DFT results

r2SCAN+rVV10 gives TiCoZnSb<sub>2</sub> (space group I4/mmm, tetragonal) a volume of 19.8 Å³ per atom.